DFT results

hexagonal GaN, gallium vacancy defect neighboring a nitrogen vacancy defect, charge +1, spin 1/2, about C1 symmetry, nucleus: Ga with 4 N at 1.94 to 1.95 Å, 3.5 Å from the atom with the most spin by hybrid DFT (HSE06) => quadrupole coupling eQVzz/h of ⁶⁹Ga -2.26 MHz, field-gradient asymmetry η 0.37, net spin on the atom (in its Voronoi cell) -0.002 electrons, net p spin on the atom (in its PAW sphere) -0.001 electrons
monoclinic Ga<sub>2</sub>O<sub>3</sub>, chromium at the gallium position, charge +1, spin 1, on the Ga site with 6 O at a mean 2.00 Å, about Cs symmetry, nucleus: Ga with 4 O at 1.83 to 1.89 Å, 3.44 Å from the atom with the most spin, mean of 2 alike by PBEsol on HSE06 geometries => quadrupole coupling eQVzz/h of ⁶⁹Ga 18.4 MHz, net spin on the atom (in its Voronoi cell) 0.001 electrons